Calculated properties

r2SCAN+rVV10 run on InTe (Fm-3m) finished: formation energy of the most stable exchange antisite pair = 1.39 eV
HSE06 run on ScAsO4 (P2/c), elements: metals finished: formation energy of the most stable exchange antisite pair = 1.99 eV
r2SCAN+rVV10 run on Bi2SrK (#123) finished: formation energy of the most stable exchange antisite pair = 0.77 eV
r²SCAN run on Rh2HfGd (#123) finished: formation energy of the most stable exchange antisite pair = 0.80 eV
r²SCAN run on Ti2Sn3 (Cmce) finished: formation energy of the most stable exchange antisite pair = 1.93 eV
r²SCAN run on Ni5Fe7 (#65), elements: metals finished: formation energy of the most stable exchange antisite pair = 0.01 eV
r2SCAN+rVV10 run on Ga4HgSb4Te (#8), elements: metals finished: formation energy of the most stable exchange antisite pair = 0.23 eV
r²SCAN run on Al4Pa (#74) finished: formation energy of the most stable exchange antisite pair = 2.60 eV
r²SCAN run on Pt7Mn3 (#12) finished: formation energy of the most stable exchange antisite pair = 0.33 eV
HSE06 run on Dy2MoO6 (C2/c) finished: formation energy of the most stable exchange antisite pair = 2.70 eV
r²SCAN run on NiBe (Pm-3m) finished: formation energy of the most stable exchange antisite pair = 2.04 eV
r²SCAN run on ordered BaZr0.125Ti0.875O3 (#107) finished: formation energy of the most stable exchange antisite pair = 0.00 eV
r2SCAN+rVV10 run on Cu2CdSiSe3S (Cm) finished: formation energy of the most stable exchange antisite pair = 0.39 eV
r²SCAN run on SnAc2Te (#141) finished: formation energy of the most stable exchange antisite pair = 0.31 eV
r2SCAN+rVV10 run on ZrGeTe4 (#36) finished: formation energy of the most stable exchange antisite pair = 0.82 eV
r²SCAN run on Ag3Al (Pmmn) finished: formation energy of the most stable exchange antisite pair = 0.02 eV
r²SCAN run on La5Si3 (#140) finished: formation energy of the most stable exchange antisite pair = 2.84 eV
r²SCAN run on Zn9Rh2Sr (#141) finished: formation energy of the most stable exchange antisite pair = 0.43 eV
r²SCAN run on δ′-Al3Li (#221) finished: formation energy of the most stable exchange antisite pair = 0.45 eV
r²SCAN run on Ga2Ni4Li3 (#164) finished: formation energy of the most stable exchange antisite pair = 0.22 eV
r²SCAN run on Al2RhMn (#139), elements: metals finished: formation energy of the most stable exchange antisite pair = 0.00 eV
r2SCAN+rVV10 run on Zn2SrSb2 (#164) finished: formation energy of the most stable exchange antisite pair = 2.63 eV
r²SCAN run on Co2ScB2 (#139) finished: formation energy of the most stable exchange antisite pair = 3.03 eV
r²SCAN run on RhAs2 (#14), elements: metals finished: formation energy of the most stable exchange antisite pair = 4.30 eV
r2SCAN+rVV10 run on AgCdGaTe3 (C2221), elements: metals finished: formation energy of the most stable exchange antisite pair = 0.19 eV
HSE06 run on Ba3Sc2O6 (I4/mmm) finished: formation energy of the most stable exchange antisite pair = 2.90 eV
r²SCAN run on wurtsalt ZrZnN2 finished: formation energy of the most stable exchange antisite pair = 1.24 eV
r²SCAN run on CaHfN2 (R-3m) finished: formation energy of the most stable exchange antisite pair = 1.42 eV
r²SCAN run on Cu3Mg (#59) finished: formation energy of the most stable exchange antisite pair = 0.48 eV
r²SCAN run on A15 OsNb3 (#223) finished: formation energy of the most stable exchange antisite pair = 1.54 eV
r2SCAN+rVV10 run on GaMnNi2 (#139) finished: formation energy of the most stable exchange antisite pair = 0.73 eV
r²SCAN run on AlCo4Ge3 (#146) finished: formation energy of the most stable exchange antisite pair = 0.05 eV